Computed values

| Crystal | Symmetry | System | Method | Remark | Result |
|---|---|---|---|---|---|
| orthorhombic Nb₆Mn₅Ru | Immm | - | PBEsol | doubtful: the average over energy may be far from the value at the Fermi level itself, and can even change the other way | density of states within about 0.4 eV of the Fermi level 0.687 states/eV per atom |
| tetragonal Cs₂TeI₄ | I4/mmm | V_I×, 28-atom cell | LDA | - | calculated widest gap near the Fermi level 0.457 eV; calculated gap between filled and empty levels 0.457 eV |